When La4As2TeS [Imma] is calculated with r2SCAN+rVV10, the nearest neighbours (La–As) is 2.99 Å, the nearest neighbours (La–S) is 3.09 Å and the nearest neighbours (La–Te) is 3.19 Å.
We ran r2SCAN meta-GGA on ScPd₄Zn₅ [P4/mmm] and found that its states at the Fermi level is 0.43 per eV per atom.
When NiWO(PO₄)₂ [Pnma] is calculated with r2SCAN+U, the electrons per atom (filled shells, Ni 3d) is 8.2, the band centre from the valence band top (filled shells, Ni 3d) is -2.67 eV, the electrons per atom (filled shells, W 5d) is 3.0, the band centre from the valence band top (filled shells, W 5d) is -5.62 eV, the electrons per atom (filled shells, P 3p) is 1.0 and the band centre from the valence band top (filled shells, P 3p) is -5.93 eV.
We ran r2SCAN+U on Ti₃V₂O₉ [C2/c] and found that its mean spins with what they induce (V) is 2 μB.